Simulation summary

the second transition state in the aqueous cleavage of the Si-N bond of Si(OH)3-NHSiH3 (a cluster model of silicon nitride) by HF, 1 further explicit water, etchant at 1 mol/L, associative path; at this point: Si-N breaks by ωB97M-V/SMD//B3LYP-D4 => Si-N Wiberg bond order (bond to the leaving group) 0.11, intrinsic atomic orbital charge on the central Si 1.97 e, intrinsic atomic orbital charge on the leaving N -1.01 e